| Formula | Symmetry | System | Theory | Remark | Result |
|---|---|---|---|---|---|
| W2MoO6 | P-31m | - | LDA | - | DOS near EF (about ±0.2 eV) 0.416 states/eV per atom |
| WPdNi2Ge2 | P4mm | +1.12% shear strain between [110] and [001] | r2SCAN | - | DOS near EF (about ±0.2 eV) 0.750 states/eV per atom; total energy per atom referenced to zero strain 0.285 meV per atom; stress in shear 0.604 GPa |
| SrAu4In2 | I4/mmm | - | HSE06 | - | DOS near EF (about ±0.2 eV) 0.263 states/eV per atom |
| LiScNbCoCu2Al3 | Pm | - | HSE06 | - | DOS near EF (about ±0.2 eV) 0.502 states/eV per atom |
| Fe3N2 | R-3c | - | r2SCAN | - | DOS near EF (about ±0.2 eV) 1.196 states/eV per atom; Hill-averaged shear modulus GH 50.93 GPa; isotropic Young's modulus in the Voigt–Reuss–Hill (VRH) scheme 145.1 GPa; elastic constant C11 362.5 GPa; elastic constant C12 280.9 GPa; elastic constant C13 307.1 GPa |
| CdMn2Rh3 | P4/mmm | - | LDA | - | DOS near EF (about ±0.2 eV) 0.891 states/eV per atom; spin polarisation of the electronic states near the Fermi level 63.73 %; maximum spin magnetic moment on a single atom 3.138 Bohr magnetons |
| RuPtNiAl | F-43m | - | AM05 | doubtful: the average over energy may be far from the value at the Fermi level itself, and can even change the other way | DOS near EF (about ±0.2 eV) 1.467 states/eV per atom |
| TiAl2 | Cmmm | +2.25% biaxial strain in the (100) plane | r2SCAN | - | DOS near EF (about ±0.2 eV) 0.398 states/eV per atom; total energy per atom referenced to zero strain 11.19 meV per atom; direction-averaged in-plane stress σip (positive for tension) 4.867 GPa |
| Ba2HfFeO6 | Fm-3m | - | rMS-RPBEl | - | DOS near EF (about ±0.2 eV) 0.439 states/eV per atom; spin polarisation of the electronic states near the Fermi level -100 %; maximum spin magnetic moment on a single atom 1.641 Bohr magnetons |
| Cr4Mo3 | C2/m | - | r2SCAN | - | DOS near EF (about ±0.2 eV) 0.678 states/eV per atom |
| TiNi6Ge | P4/mmm | - | r2SCAN | - | DOS near EF (about ±0.2 eV) 0.455 states/eV per atom; Hill-averaged shear modulus GH 100.1 GPa; isotropic Young's modulus in the Voigt–Reuss–Hill (VRH) scheme 259.7 GPa; elastic constant C11 306.6 GPa; elastic constant C12 165.1 GPa; elastic constant C13 171.8 GPa |
| Ge4SSeTe2 | Fmm2 | - | MS-B86bl | - | DOS near EF (about ±0.2 eV) 0.013 states/eV per atom |